{"compound": "a-InGaZnO₄", "system": "O atom (bonded to 2 In and 2 Zn; 3.98 Å from the defect) at an O vacancy (charge +2; the missing O was bonded to 2 In and 2 Zn; nearest metals Zn at 2.2 Å, In at 2.4 Å, In at 2.4 Å, Ga at 3.0 Å and Zn at 3.5 Å)", "method": "HSE06 on r2SCAN geometries", "remark": "such values missed their lab check; a learned potential made the glass; includes a lasting rearrangement of the glass", "¹⁷O C_Q [MHz]": -2.41}